| compound | symmetry | theory | formation energy per atom [eV atom⁻¹] |
|---|---|---|---|
| Y2MgGe2 | P4/mbm, no. 127 | PET-OMat-S (machine-learned potential) | -0.80 |
| Mo2W2S3Se5 | P3m1, no. 156 | PBE+D3(BJ) | -0.74 |